First-principles data

[HSE06 hybrid DFT] SiO2 on the polar faces of 4H-SiC (model 4), C atom (bonded to 1 H at 1.09 Å and 3 C at 1.63 to 1.65 Å; 1.5 Å from the defect's centre; 0.9 Å into the 4H-SiC from the interface at the Si face (0001) of 4H-SiC) at a regular C-C bond with added H (charge +1; 0.2 Å into the 4H-SiC from the interface at the Si face (0001) of 4H-SiC) in a stack (remark: one small model of the interface; the passivant doesn't stay bonded at the defect): net charge on C from ground-state IAO population analysis = -0.09 e